DFT results

At the r2SCAN meta-GGA level, the (110) surface of TaReS2Te2 (Imm2) (15.3 Å film) shows a density of states within about 0.2 eV of the Fermi level of 0.394 states/eV per atom.
At the r2SCAN meta-GGA level, orthorhombic PtNiAl2 (110) (Pmmm) (t_film = 10.6 Å) (remark: doubtful) shows a density of states within about 0.2 eV of the Fermi level of 0.395 states/eV per atom.
According to r2SCAN meta-GGA, cubic gold (Im-3m) (remark: doubtful) has a density of states within about 0.2 eV of the Fermi level of 0.263 states/eV per atom.
According to GGA-PBEsol, rhombohedral Ta2CS (11-20) (R-3m) (t_film = 14.6 Å) has a density of states within about 0.2 eV of the Fermi level of 0.432 states/eV per atom.
At the r2SCAN meta-GGA level, orthorhombic Mo2CSi (100) (Pmn21) (t_film = 8.9 Å) shows a density of states within about 0.2 eV of the Fermi level of 0.686 states/eV per atom.
According to GGA-PBE, hexagonal beryllium (P63/mmc) has a density of states within about 0.2 eV of the Fermi level of 0.068 states/eV per atom.
According to PBE+D3, rhombohedral CuZn (11-20) (R-3m) (t_film = 6.6 Å) has a density of states within about 0.2 eV of the Fermi level of 0.377 states/eV per atom.
According to r2SCAN meta-GGA, a (111) slab of ruthenium (around 11 angstroms thick, outermost ruthenium swapped out for copper) has a density of states within about 0.2 eV of the Fermi level of 0.881 states/eV per atom.
According to r2SCAN meta-GGA, tetragonal niobium diarsenide (110) (I4/mmm) (t_film = 9.6 Å) has a density of states within about 0.2 eV of the Fermi level of 0.357 states/eV per atom.
According to r2SCAN meta-GGA, hexagonal W2CSi (11-20) (P-6m2) (t_film = 8.9 Å) has a density of states within about 0.2 eV of the Fermi level of 0.369 states/eV per atom.
At the AM05 level, tetragonal Fe2CoNi (P4/mmm) (remark: doubtful: the cell's symmetry or starting geometry may have kept it from a lower structure) shows a density of states within about 0.2 eV of the Fermi level of 1.182 states/eV per atom, a spin polarisation near the Fermi level of -74.52 % and a largest spin moment on one atom of 2.705 μB.
At the GGA-PBEsol level, orthorhombic NbIrSi (100) (Pnma) (t_film = 9.6 Å) shows a density of states within about 0.2 eV of the Fermi level of 0.503 states/eV per atom.